Calculations on ScCoH<sub>6</sub> (space group C2/m, #12) with PBEsol, harmonic yield a PBEsol frequency of the lowest zone-center optical mode (imaginary given as negative) of 77 1/cm, a PBEsol maximum zone-center phonon frequency without the nonanalytic term of 1969 1/cm, a PBEsol-calculated frequency of the lowest-lying cell-doubling phonon (negative for an unstable mode) of 34 1/cm, a PBEsol frequency of the most unstable phonon mode (negative, or 0 if no mode is unstable) of 0 1/cm, an ω<sub>max</sub> (PBEsol phonons) of 1973 1/cm and a centroid of the PBEsol phonon density of states of 876 1/cm.

With r2SCAN, we obtain for ReRu2B5 (space group P-6m2) a calculated VBM–CBM gap of 0.00 eV.

With r2SCAN, we obtain for CsAlTi<sub>2</sub>O<sub>6</sub> (space group R3m, #160) a net spin moment of 0.00 μ_B/atom.

With PBE, we obtain for ZrV<sub>2</sub>N<sub>2</sub> (space group R-3m, #166) a volume of 11.3 Å³ per atom.

With PBE, we obtain for BaMnSb2 (space group I4/mmm) a D<sub>calc</sub> of 5.94 g/cc, an energy above the lowest-energy combination of other phases of 20 meV/atom, an E<sub>coh</sub> of 3.33 eV atom⁻¹ and an electronic density of states at the Fermi level N(E<sub>F</sub>) of 0.16 per eV per atom.

Calculations on K<sub>3</sub>VF<sub>5</sub> (space group P6<sub>3</sub>/mcm, #193) with r²SCAN+U yield a net spin moment of 0.00 μ_B/atom.

Calculations on ScMnP (space group P-62m, #189) with r2SCAN yield a net spin moment of 0.97 μ_B/atom.

With PBE, we obtain for rhenium dioxide (space group Fm-3m, #225) (NM calculation) a heat of formation of -0.94 eV atom⁻¹. Experiment gives ReO2 (phase not stated) a formation enthalpy of -432.9 kJ/mol (298 K).

With r2SCAN, we obtain for calcium fluoroberyllate (space group P2<sub>1</sub>/c, #14) a calculated smallest direct gap of 8.86 eV.

With r2SCAN, we obtain for Si3As2P (space group Amm2) an energy above the lowest-energy combination of other phases of 19 meV/atom.

With DD-r²SCANH with spin-orbit coupling, we obtain for La<sub>3</sub>CuSiS<sub>7</sub> (space group P6<sub>3</sub>, #173) a lowest direct band-to-band transition energy minus band gap in DD-r2SCANH of 0.14 eV.

With r²SCAN+rVV10, we obtain for tetragonal Li₂PbS₄Si (space group I4̄2m, tetragonal) a net spin moment of 0.00 μ_B/atom.